Simulation summary

compound, symmetry, case, lab value, method, computed band gap Eg [eV]
In3GaAl2P6, Pmm2, -, -, SOGGA11-X, 4.00
TiW2Pt, Ama2, -, -, r²SCAN+SOC, 0.00
SbP5, Cm, at the lattice parameters of AsP5, -, HSE06+D3(BJ), 0.47
BeCdSe2, P-4m2, +1% equibiaxial strain in (001), -, B3PW91, 2.83
NaSbSe2, R3m, -, "NaSbSe2 (Fm-3m): band gap = 1.3 eV (298 K, approximate)", M06-SX, 1.14
PbS, P21/m, at 1.5 GPa, PbS (Fm-3m) at ambient pressure: band gap = 0.42 eV (300 K), DFT-r2SCAN, 0.89
Ta2Mo3N5, P-6m2, -, -, DFT-HSE06, 0.00
ZrNbNiSi3, Amm2, -, -, DFT (LDA), 0.00
HfTi3N2, Imma, -, -, r²SCAN+SOC, 0.00
Ba3CaTa2O9, P-3m1, -, -, DFT-HSE06, 4.82
RuPt2Al3, P4/mmm, -, -, DFT-HSE06, 0.00
Zr2SnS5Se, P3m1, at 3 GPa, -, HSE06+D3(BJ), 0.92